TiO2 (titanium oxide) (No. 181)
functional: AM05
electron effective mass m*: 1.15 mₑ
experiment: TiO2 (anatase, I41/amd): electron mass = 1 m_e (approximate)

ZrSiC2 (No. 156), ε_biax = +0.8% in the (0001) plane
functional: DFT (PBEsol)
mean atomic volume: 13.3 Å3/atom

MoSTe, isolated sheet
functional: DFT (PBE)
remark: doubtful
CBM depth below vacuum: 4.82 eV

B2PN (No. 115), ε_biax = -0.8% in the (001) plane
functional: PBE+D3
hole effective mass mh* harmonically averaged over directions: 0.271 mₑ
elastic strain energy: 1.740 meV atom⁻¹
⟨σ∥⟩ (tension positive): -4.103 GPa